GGA-PBEsol gives CdHgTe<sub>3</sub>Zn (P3m1, No. 156) a G<sub>H</sub> of 15.77 GPa, a Young's modulus (Voigt–Reuss–Hill average) of 42.27 GPa, a C<sub>11</sub> of 67.55 GPa, a C<sub>12</sub> of 32.79 GPa, a C<sub>13</sub> of 30.08 GPa and a C<sub>33</sub> of 76.55 GPa.
r²SCAN gives CdCsLiS<sub>2</sub> (P3m1, No. 156) a volume per atom of 26.3 Å^3/atom.
r²SCAN predicts that NaCdSb (P4/nmm) has a ρ of 5.177 g/cm^3, an avg. NN distance r<sub>NN</sub> of 3.036 Å, a length of lattice vector a of 4.637 Å, a c-axis length of 7.674 Å and a mean distance between the cadmium site and the 4 closest atoms of 2.957 Å.
r²SCAN predicts that Au3Mn2 (I4/mmm) (remark: not the ground state; without LO-TO splitting) has a maximum zone-center phonon frequency (no LO-TO splitting) of 195 1/cm.
HSE gives AgIn<sub>4</sub>Ni (P4/mmm, No. 123) (at 6 GPa) a calculated E<sub>g</sub> of 0.00 eV.
r²SCAN predicts that AlAs<sub>2</sub>B<sub>2</sub>P (Imm2, No. 44) (-2% uniaxial deformation along [010]) has a volume per atom of 15.6 Å^3/atom.
G0W0+BSE gives ordered Ge<sub>0.5</sub>Si<sub>0.5</sub>O<sub>2</sub> (I4<sub>1</sub>md, No. 109) a refractive index at 589 nm including excitonic effects of 1.901.
rSCAN gives AlSbTeZn (R3m, No. 160) a calculated minimum direct energy gap of 1.585 eV.
HSE gives BaPdZn2 (R-3m) an average DOS within approximately ±0.2 eV of the Fermi level of 0.522 states/eV per atom and a Fermi velocity averaged over the Fermi surface of 5.823 10⁵ m/s.
GGA-PBEsol gives CuNiO<sub>2</sub> (C2/m, No. 12) a total magnetic moment per atom of 0.25 μ_B/atom.
In the lab, SZn (zinc blende, F-43m) shows a band gap of 3.7 eV. evGW@r²SCAN predicts that SZn (P3m1, No. 156) has a calculated E<sub>g</sub> of 3.99 eV.
r²SCAN+D3(BJ) predicts that BaBO3 (P1) (at 4.5 GPa) has a calculated E<sub>g</sub> of 3.92 eV.
GGA-PBEsol predicts that GaMn (Cmcm, No. 63) (strained +1.2% in shear between [100] and [010]) (remark: without LO-TO splitting) has a maximum zone-center phonon frequency (no LO-TO splitting) of 296 1/cm.
vdW-DF predicts that Au<sub>5</sub>La (P4/mmm, No. 123) has an average DOS within approximately ±0.2 eV of the Fermi level of 0.366 states/eV per atom.
GGA-PBEsol gives Pt (Fm-3m) (+2.25% biaxial strain in the (111) plane, other dimensions held) an out-of-plane (c-axis) ρλ product of 3.338 10⁻¹⁶ Ω m², a ΔE vs. the undeformed cell of 27.36 meV per atom and a mean in-plane stress σ<sub>∥</sub> (positive = tensile) of 12.07 GPa.
rev-vdW-DF2 predicts that D022 Ni<sub>3</sub>V (I4/mmm, No. 139) has an E<sub>f</sub> of -0.26 eV per atom.
r²SCAN gives Ga<sub>2</sub>InN<sub>4</sub>Y (I-4, No. 82) ((001) biaxial strain, ε = -3.6%) an out-of-plane strain normal to (001) of 5.356 %.
GGA-PBEsol gives O<sub>4</sub>PtSn (I4<sub>1</sub>md, No. 109) a conduction-band effective mass of 0.44 mₑ.
r²SCAN predicts that PSeYZr (R3m, No. 160) has a ρ of 5.601 g/cm^3, an avg. NN distance r<sub>NN</sub> of 2.690 Å, a length of lattice vector a of 3.831 Å, a c-axis length of 20.30 Å and a mean distance between the yttrium site and the 6 closest atoms of 2.863 Å.
revTPSS gives PdV (P4/mmm, No. 123) a volume per atom of 13.7 Å^3/atom.
HSE predicts that ordered BeTe<sub>0.75</sub>Se<sub>0.25</sub> (Amm2, No. 38) ((010) biaxial strain, ε<sub>∥</sub> = +3%, ε<sub>⊥</sub> = 0) (remark: without LO-TO splitting) has a maximum zone-center phonon frequency (no LO-TO splitting) of 500 1/cm.
MACE-MPA-0 (machine-learned potential) gives InN<sub>4</sub>Sc<sub>2</sub>Y (I-4m2, No. 119) a G<sub>H</sub> of 123.7 GPa, a Young's modulus (Voigt–Reuss–Hill average) of 302.5 GPa, a C<sub>11</sub> of 342.8 GPa, a C<sub>12</sub> of 100.5 GPa, a C<sub>13</sub> of 111.9 GPa and a C<sub>33</sub> of 305.5 GPa.
PBEsol+D3(BJ) predicts that Al<sub>2</sub>AsGaP<sub>2</sub> (I-4m2, No. 119) has a C<sub>13</sub> of 66.20 GPa, a C<sub>33</sub> of 127.0 GPa, a C<sub>44</sub> of 57.69 GPa, a Poisson's ratio (Hill) of 0.280, an empirically predicted hardness H<sub>V</sub> of 6.757 GPa and a polycrystalline longitudinal sound velocity of 6.497 km/s.
HSE predicts that TiNb3C4 (Pm-3m) has an average DOS within approximately ±0.2 eV of the Fermi level of 0.289 states/eV per atom.